Formula	System	Method	Remark	Result
vacuum-separated ZrO2 (001) slab containing 2 cation planes and constructed from the non-centrosymmetric orthorhombic structure (space group Pca2_1)	P ∥ c, OH⁻(ads) on the P+ face and H⁺(ads) on the P− face, 1 of each per 27 Å² cell	r2SCAN+rVV10	not checked against measurements; it may have no barrier to the lower form; only metastable	mean bond length ⟨d⟩ between OH and its 2 cation neighbours on the face with negative bound charge 2.21 angstrom; mean atoms-in-molecules (AIM) charge of OH shared by 2 cations on the negatively poled face -0.68 e
vacuum-separated Hf0.5Zr0.5O2 (111) slab containing 2 cation planes and constructed from the non-centrosymmetric orthorhombic structure (space group Pca2_1)	polar axis along c, alternating Hf and Zr planes, 4 H2O adsorbed on each surface and 1 H⁺ transferred from the positive to the negative surface per 45 Å² cell	r2SCAN+rVV10	not checked against measurements	mean bond length ⟨d⟩ between OH and its 2 cation neighbours on the face with negative bound charge 2.20 angstrom; mean atoms-in-molecules (AIM) charge of OH shared by 2 cations on the negatively poled face -0.70 e; mean Bader charge of H2O bound to no cations (at the polarization's negative face) -0.01 e; mean bond distance to the cation for 1-coordinate H2O on the negatively polarised face 2.39 angstrom; average net Bader charge of 1-fold cation-coordinated H2O at the negative polar surface 0.00 e
isolated HfO2(011) slab of 5 cation layers cleaved from the bulk polar orthorhombic Pmn21 phase	indexed on a 3.4 × 5.1 × 3.8 Å cell, with 4 H2O taken up on each face per 43 Å² cell, faces named by its polarization as cut	r2SCAN+rVV10	not checked against measurements; the film left that phase as it relaxed, and what it became depends on the search	mean bond length ⟨d⟩ between OH and its 2 cation neighbours on the face with negative bound charge 2.16 angstrom; mean atoms-in-molecules (AIM) charge of OH shared by 2 cations on the negatively poled face -0.68 e; mean Bader charge of H2O bound to no cations (at the polarization's negative face) -0.01 e; mean bond distance to the cation for 1-coordinate H2O on the negatively polarised face 2.35 angstrom; average net Bader charge of 1-fold cation-coordinated H2O at the negative polar surface 0.00 e